Crystal & Space group & Case & Functional & Remark & Result \\
\hline
LaPd$_2$Ge$_2$ & I4/mmm & relaxed using the r2SCAN functional & LAK & - & v$_F$ (Fermi-surface average) 7.01 ×10⁵ m/s \\
XeF2 adsorbed on Si(100)-(2×1), with one Cl on each dimer atom & - & coverage 0.85 per nm², reacted: split into Xe (unbound) and 2 × F (on Si), 2 Xe-F bonds opened & HSE06-D3//r²SCAN+rVV10 & not checked against measurements; other products may be lower & reactive adsorption energy from the gas (negative if exothermic) -6.26 eV \\
disordered RuO$_2$ on Ru(0001) with an OH density of 3.8 nm⁻² (ruthenium native-oxide model) & - & reaction H2 → H* + H*, supercell area of 1.57 nm² & optB88-vdW//r²SCAN+rVV10 & not checked against measurements; its electronic state is in doubt; one patch of a glass that a learned potential made & E(adsorbed products) − E(separated reactants) -0.48 eV \\
bare TiN(100) surface & - & bis(ethylbenzene)molybdenum adsorbed on a full inhibitor layer of bis(dimethylamino)dimethylsilane (bound by SiMe2(NMe2)2 → SiC4H12N* + C2H6N*; 1.1 per nm²), less one molecule per cell,, supercell area of 1.78 nm² & r²SCAN+rVV10 & not checked against measurements; a structure isn't fully relaxed & molecular adsorption energy (negative if bound) -0.85 eV \\
anatase TiO$_2$ & - & nitrogen replacing oxygen & DFT-r2SCAN & - & closest nitrogen–oxygen distance, charge state +5 1.26 Å; off-centre displacement of the N atom at charge +5 1.21 Å; closest nitrogen–oxygen distance, charge state +4 1.34 Å; off-centre displacement of the N atom at charge +4 1.18 Å \\
a-Al$_2$O$_3$ with a surface OH coverage of 7.2 per nm² & - & reaction O-H* + SiCl4 → O-SiCl3* + HCl, supercell area of 1.11 nm² & r²SCAN+rVV10 & this method missed its lab check on barriers; a higher saddle may lie on the way; one patch of a glass that a learned potential made; other bonds change too; the slab has a lower form & energy of the transition state with respect to the separated reactants -0.72 eV \\
β-Si$_3$N$_4$(0001) surface with OH and NH densities of 6.0 and 6.0 nm⁻², respectively & - & reaction Ru(tmm)(CO)3 → Ru(tmm)(CO)2* + CO (Ru(tmm)(CO)3 = tricarbonyl(trimethylenemethane)ruthenium) at a full inhibitor layer of bis(dimethylamino)dimethylsilane (bound by SiMe2(NMe2)2 + H* → SiC4H12N* + C2H7N; 2.0 per nm²), supercell area of 1.50 nm² & ωB97M-V//r²SCAN+rVV10 & not checked against measurements; from a constrained structure, not a true saddle; the slab has a lower form & energy of the transition state with respect to the separated reactants 2.90 eV; activation barrier from the adsorbed state 3.32 eV; transition-state energy difference between the inhibited and uninhibited surfaces (inhibited − uninhibited, each at its best site) 1.86 eV \\
gaseous bis(dimethylamino)dimethylsilane (SiMe2(NMe2)2) & - & C atom (bonded to 3 H and Si; one of 2 alike), single molecule in vacuum & PBEsol ΔSCF on r²SCAN+rVV10 geometries & - & C 1s CEBE (vs. vacuum, calibrated to one measured line) 289.63 eV; carbon 1s core-electron binding energy shift (ΔCEBE) from C bonded to 4 H in gaseous CH$_4$ -1.21 eV \\